| formula | symmetry | system | expt. | functional | remark | result |
|---|---|---|---|---|---|---|
| cubic CdSe | #216 | - | band gap 1.7 eV (sphalerite, 300 K, direct) | GW (G0W0@PBE) | - | computed Eg 1.3 eV |
| ordered MoSe0.5Te1.5 | #156 | - | - | PET-OMAD-S+D3(BJ) (machine-learned potential) | - | cell volume per atom 22 Å³ per atom |
| titanium indium nitride (Ti3InN4) | #221 | - | - | r²SCAN | doubtful | G_Hill 148.3 GPa |
| titanium platinum silicide (TiPtSi) | #216 | - | - | r²SCAN | - | enthalpy of formation -1.0 eV/atom |
| Li-Ag-Sn compound Li2AgSn2 | #141 | - | - | PBEsol+D3 | - | DOS within ~0.2 eV of EF 0.245 states/eV per atom |
| Mn-Fe-Ni compound MnFeNi | #156 | - | - | GGA-PBE | - | cell volume per atom 11 Å³ per atom |
| ordered Ge0.125Si0.875 | #215 | -1.2% equibiaxial strain in (001) | - | DFT-LDA | - | lowest zone-center optical phonon frequency (negative if imaginary) 103.1 cm⁻¹ |
| ordered Ga0.125Al0.875P | #6 | - | - | HSE | - | computed Eg 2.5 eV |
| Mn-Fe-Co compound MnFeCo6 | #123 | +1.6% equibiaxial strain in (110) | - | GGA-PBEsol | doubtful | ε⊥ (normal to the (110) plane) -0.798 % |
| tin rhenium oxide (SnReO5) | #38 | - | - | GGA-PBEsol | - | largest local magnetic moment (spin contribution) 0.324 μ_B |
| cubic SrSnO3 | - | - | - | GGA-PBE | - | lowest zone-center optical phonon frequency (negative if imaginary) 54.82 cm⁻¹; average ε∞ 4.423; zero-frequency electronic refractive index (directional average) 2.103; linear birefringence (e-ray index minus o-ray index) 0.000 |
| ordered W0.25Mo0.75S2 | #25 | +1% equibiaxial strain in (010) | - | GFN1-xTB (tight binding) | doubtful: it relaxed to a cell whose proportions differ from the given one's by over 8% | strain energy 2.144 meV atom⁻¹; average in-plane normal stress (+ tensile, − compressive) 1.932 GPa |
| zinc-blende Sn0.5Ge0.5 | - | - | - | PET-OMAD-S (machine-learned potential) | - | cell volume per atom 29 Å³ per atom |
| lead tin fluoride (PbSnF4) | #20 | (010) in-plane biaxial strain of +2%, no out-of-plane cell relaxation | unstrained PbSnF4 (fluorite, Fm-3m): band gap 3.5 eV (quenched to room temperature) | HSE06@PBE | - | computed Eg 4.2 eV |
| ordered LiTa0.5Nb0.5O3 | #146 | - | - | mBJ | doubtful | effective mass of electrons 1.72 m_e |
| Au-Ag-Pd-In compound Au2Ag3Pd3In2 | #6 | ordered, space group Pm, 29% unlike pairs | - | GGA-PBE | doubtful: it includes the strain energy of another functional's geometry | E − E(Pm order, 67% unlike pairs) 8.137 meV atom⁻¹ |
| Ti6AlSiC4 | #187 | -1% uniaxial deformation along [1-100] | - | GGA-PBE | - | mean transverse strain ε_trans 0.203 % |
| terbium cadmium arsenide (TbCdAs) | #187 | - | - | DFT-LDA | - | net magnetization 2.1 Bohr magnetons per atom |
| manganese iodide (MnI2) | - | atomically thin sheet | - | HSE | - | E_vac − E_CBM 3.0 eV |
| Nb2Cr2CN | #99 | -2.25% equibiaxial strain in (001) | - | r²SCAN | - | DOS within ~0.2 eV of EF 0.333 states/eV per atom; strain energy 25.94 meV atom⁻¹; average in-plane normal stress (+ tensile, − compressive) -17.26 GPa |
| Ca4CSeI2 | #12 | - | - | DFT-LDA | - | effective mass of electrons 0.52 m_e |
| L12 FePd3 | - | - | saturation moment per atom 1.1 μB (Cu3Au type, polycrystal, atomically ordered, extrapolated to 0 K, magnetisation) | optB88-vdW | - | net magnetization 1.1 Bohr magnetons per atom |
| strontium tin zirconium oxide (Sr2SnZrO6) | #123 | - | - | GGA-PBE | - | computed minimum direct band gap 2.776 eV |
| SbPbPO6 | #149 | fixed SbPbAsO6 cell | - | GGA-PBE | - | direction-averaged hole mass mh (harmonic mean) 0.752 m_e |